Computed values

According to DFT (r2SCAN), wz-ZnO ((0001) film at 0% biaxial strain, single domain) (remark: not checked against measurements; may be wrong, to judge by measurements) has a piezoelectric constant d33,f of a clamped film (along its normal) of 5.70 pm/V.

At the transition-state theory on rev-vdW-DF2//r2SCAN+rVV10 level, the reaction C6H18NSi2* + H2O → SiMe3(NHSiMe3) + OH* at a full inhibitor layer of hexamethyldisilazane (bound by SiMe3(NHSiMe3) → Si2C6H18N* + ½ H2; 2.0 per nm²) on bare W(110) surface (1.48 nm² cell, gas at 10 Pa) (remark: r2SCAN+rVV10 missed its lab check on layers' densities and losses; a higher saddle may lie on the way; includes a rearrangement of the surface; some of the layer's molecules broke further as it was packed; the loss may only thin the layer) shows a log10 of the net rate per site in s⁻¹, ignoring competing reactions (150 °C) of 0.3, a log10 of the net rate per site in s⁻¹, ignoring competing reactions (250 °C) of 0.8, a log10 of the net rate per site in s⁻¹, ignoring competing reactions (350 °C) of 1.2 and a log10 of the net rate per site in s⁻¹, ignoring competing reactions (450 °C) of 1.5.

At the ωB97M-V//ωB97X-D3(BJ) level, dissociative ionization of gas-phase HfF(OH)3 by electron impact to give Hf(OH)3⁺ + F + 2e⁻ (remark: not checked against measurements) shows a thermochemical threshold energy at 0 K of 13.32 eV.

According to B2GP-PLYP-D3(BJ)//ωB97X-D3(BJ), the dissociative (e,2e) reaction of gas-phase As(O)H2 leading to neutral As(O)H and the H⁺ ion (remark: not checked against measurements) has a thermochemical threshold energy at 0 K of 14.98 eV.

According to hybrid DFT (HSE06), an O vacancy near the interface of amorphous SiO2 on amorphous InGaZnO4 (5.6 Å into the amorphous SiO2 from interface 1, at a site bonded to 2 Si) (remark: one site in one model; one charge is only metastable; not converged with the cell's size; this method missed its lab check) has a transition level above valence band of amorphous SiO2 (+1/0) of 4.39 eV and a transition level below conduction band of amorphous SiO2 (+1/0) of 3.08 eV.

According to transition-state theory on r2SCAN+rVV10, MoO2Br2 adsorbed on methylated a-SiO2 (SiOCH model) with 2.8 Si-CH3 and 1.4 OH per nm² (1.45 nm² cell) (remark: not checked against measurements; one patch of a glass that a learned potential made; the slab may have a lower form) has a Arrhenius activation energy of molecular desorption (250 °C) of 0.59 eV, a log10 of the prefactor of molecular desorption in s⁻¹ (250 °C) of 17.5, a log10 of the rate constant of molecular desorption in s⁻¹ (150 °C) of 10.4, a log10 of the rate constant of molecular desorption in s⁻¹ (250 °C) of 11.8 and a log10 of the rate constant of molecular desorption in s⁻¹ (350 °C) of 12.7.

At the r2SCAN+rVV10//rev-vdW-DF2 level, the elementary step MoO2I* + * → MoO2* + I* on Mo3Si(110) with Si termination (remark: the same calculation in rev-vdW-DF2 missed its lab check; the saddle is mainly another motion than the bond's breaking) shows an activation barrier from the adsorbed reactant of 0.49 eV.

At the DFT (r2SCAN) level, Cl_i migration in AlRu [Pm-3m] (at the highest saddle for diffusion in three dimensions, Cl next to 3 Al and 2 Ru) shows a vibrational energy ħω of Cl in the fixed host (lower of two modes across the path) of 50 meV and a vibrational energy ħω of Cl in the fixed host (higher of two modes across the path) of 55 meV.

According to r2SCAN+rVV10//rev-vdW-DF2, splitting of SiH2CH2CHCH2* into CH2CHCH2* + SiH2* on the mixed cobalt/silicon-terminated CoSi2(110) surface (remark: the same calculation in rev-vdW-DF2 missed its lab check; the barrier may be too low, as DFT didn't follow the whole path; a much lower path may exist) has an activation barrier from the adsorbed reactant of 1.15 eV.

According to optB88-vdW//rev-vdW-DF2, the dehydrogenation of Hacac* to acac* and H* over Rh(111) (Hacac: acetylacetone (enol), acac: acetylacetonate) (remark: the same calculation in rev-vdW-DF2 missed its lab check) has an activation barrier from the adsorbed reactant of 0.82 eV and an energy of the transition state relative to the gas-phase reactant of -0.75 eV.

According to HSE06-D3(BJ)//r2SCAN+rVV10 with a ωB97M-V cluster correction, the etch step (*N)SnF3 + HF(g) → *NH + SnF4(g) (HF breaking the last Sn-N back bond; once the site has reacted with 2 HF; Sn in place of the reacting Si atom; the site also has a dative bond to *NH; the site also has a dative bond to *NH2) on β-phase Si3N4 (0001) surface functionalized with NH2 at 6.0 groups/nm² and NH at 6.0 groups/nm² (1.50 nm² cell) (remark: not checked against measurements) has an adsorption energy before reaction (negative if bound) of -0.69 eV, a reaction energy (from the separated reactants to the separated products) of 1.46 eV, a reaction energy (from the separated reactants to the adsorbed products, before desorption) of -1.19 eV and a desorption energy of the gaseous product of 2.65 eV.

At the ωB97M-V/C-PCM//B3LYP-D4 level, HF2⁻ attack on a Si(OSiH3)2F-OSiH3 cluster representing SiO2 with Si–O bond rupture in aqueous medium (3 further explicit waters, etchant at 1 mol/L, an alternative to the lowest path found, associative path) (remark: this method missed its lab check) shows a Gibbs energy barrier at 25 °C (largest rise from the reactants or any minimum reached first) of 60.2 kJ/mol.

According to r2SCAN+rVV10, polar orthorhombic Hf0.5Zr0.5O2 whose cation sites are 6.25% Ga and 6.25% Sc, with 3.12% of the O sites vacant to compensate (stress-free, one quasi-random Hf14Zr14Ga2Sc2O62 cell, uniform polarization reversal with the polar and spacer layers swapping roles) (remark: a more distorted form of the stress-free polar phase is lower) has a mean travel of the anions relative to the cations of 0.472 Å and an effective charge of an anion over its travel of -1.95 e.

At the transition-state theory on HSE06-D3(BJ)//r2SCAN+rVV10 level, the reaction Si2H6(g) → Si2H5* + H* (dissociative adsorption) at the two atoms of one dimer (bare Ge and bare Ge) on clean Ge-terminated Si(001)-(2×1) (2.36 nm² cell) (remark: r2SCAN+rVV10 missed its lab check on barriers) shows a log10 of the rate constant of crossing the barrier in s⁻¹ (from the adsorbed state, 800 °C) of 9.4 and a log10 of the rate constant of crossing the barrier in s⁻¹ (from the adsorbed state, 1000 °C) of 9.8.

According to r2SCAN+rVV10, monoclinic (P21/c) ZrO2 with Gd on 6.25% of the cation sites and compensating vacancies on 1.56% of the O sites (clamped to the polar phase's (001) plane at +3% biaxial strain, in its own lowest orientation, one quasi-random Zr30Gd2O63 cell) has a volume per cation site of 36.15 Å³ and a mean in-plane stress (positive if tensile) of 3.6 GPa.

At the DFT (r2SCAN) level, an O atom (bonded to 1 In and 3 Zn at 1.95 to 2.15 Å) in amorphous In-Zn oxide (In:Zn = 1:3) (defect-free, quenched sample 4) (remark: such values missed their lab check; a learned potential made the glass; the sign means little, as η is near 1) shows a quadrupole coupling C_Q of ¹⁷O of 1.97 MHz and a field-gradient asymmetry η of 0.92.

According to r2SCAN+rVV10 with PBEsol's Born charges and ε∞, Be-alloyed rock-salt MgO containing 4 Be in place of Mg per 16 formula units (one quasi-random cell, (111) film at 0% biaxial strain, space group P1, pseudocubic axes a ≤ b ≤ c, single domain at 0 K and fixed strain) (remark: not checked against measurements; for one orientation of the dopants; r2SCAN+rVV10 misses the rise in permittivity seen in real (Be,Mg)O films) has a permittivity between fields of ±1 MV/cm (normal to the film) of 9.06, a polarization induced by 1 MV/cm (normal to the film) of 0.71 μC/cm² and an energy density stored at 1 MV/cm (normal to the film) of 0.36 J/cm³.

At the binary-encounter-Bethe (BEB) theory on Hartree-Fock orbitals with an ωB97M-V threshold level, gaseous P(SH)2 (name: bis(sulfanyl)phosphorus) (remark: not checked against measurements) shows an electron-impact ionization rate coefficient (Maxwellian electrons, kT = 2 eV) of 6.9e-16 m³/s, an electron-impact ionization rate coefficient (Maxwellian electrons, kT = 3 eV) of 4.2e-15 m³/s, an electron-impact ionization rate coefficient (Maxwellian electrons, kT = 5 eV) of 2.2e-14 m³/s and an electron-impact ionization rate coefficient (Maxwellian electrons, kT = 10 eV) of 9.7e-14 m³/s.

According to DFT (r2SCAN), an In atom (bonded to 6 O; 2.83 Å from the defect) at interstitial H (charge +1; as a hydroxyl; nearest metals Zn at 2.3 Å, Zn at 2.6 Å, Zn at 2.6 Å, In at 2.7 Å and In at 2.8 Å) in amorphous multicomponent oxide with In, Ga and Zn cations in a mole ratio of 1:1:2 (remark: not checked against measurements; a learned potential made the glass; without the cell's charged background, about 0.2 eV higher per unit of positive charge; with the core hole its sign may differ) has an initial-state In 1s binding-energy shift (relative to its element's mean in the defect-free film) of -0.24 eV and an initial-state In 1s binding-energy shift (relative to the same atom without the defect) of -0.09 eV.

According to DD-PBE0 on HSE06 geometries, a pair made of an As substitutional and F in an interstitial position (As_Si–F_i) in c-Si (charge +1, spin 1/2, about Cs symmetry, nucleus: Si with 4 Si at 2.35 to 2.36 Å, 4.4 Å from the atom with the most spin) (remark: this charge is never the stable one; probably depends on the cell's size) has a net spin on the atom (in its Voronoi cell) of 0.003 electrons.

At the PBEsol on HSE06 geometries level, a pair made of a missing O atom and a missing Zr atom (VO–VZr) in ordered Hf0.5Zr0.5O2 [Pc] (polar orthorhombic phase, Hf and Zr in alternate (001) planes, charge -3, spin 1/2, on the O site with 1 Hf and 2 Zr at a mean 2.11 Å, about C1 symmetry, nucleus: Hf with 6 O at 2.02 to 2.22 Å, 3.53 Å from the atom with the most spin) (remark: the isotropic part lacks core polarization) shows an isotropic ¹⁷⁷Hf hyperfine coupling a of 196 MHz and an axial ¹⁷⁷Hf hyperfine coupling b (A∥ = a + 2b) of 9.69 MHz.

At the RPBE on rescaled r2SCAN geometries level, a freestanding 1.43-nm-thick (0001)-oriented thin film of MoP [P-6m2] (9 atomic layers, both faces Mo-terminated, 300 K, current along [11-20]) (remark: not checked against measurements) shows a ballistic conductance per width (Fermi level shifted by -0.2 eV) of 13.6 G₀/nm, a ballistic conductance per width (Fermi level shifted by -0.1 eV) of 12.2 G₀/nm, a ballistic conductance per width (Fermi level shifted by +0.1 eV) of 10.0 G₀/nm and a ballistic conductance per width (Fermi level shifted by +0.2 eV) of 10.8 G₀/nm.

At the rev-vdW-DF2 on r2SCAN+rVV10 geometries level, one In atom on free-standing monolayer 1H-WSe2 with one Se vacancy in the upper face (remark: not checked against measurements) shows a barrier to pass through the sheet from where it lands (from above) of 6.09 eV and a barrier to pass through the sheet from where it lands (from below) of 5.30 eV.

At the r2SCAN on HSE06 geometries level, Ni on Si's site in 4H-SiC [P63mc] (4H polytype, charge -1, spin 3/2, on the hexagonal site of Si, about C3v symmetry, nucleus: C with 3 Si at 1.84 to 1.85 Å and 1 Ni at 1.99 Å, 1.99 Å from the atom with the most spin) shows a net spin on the atom (in its Voronoi cell) of 0.204 electrons.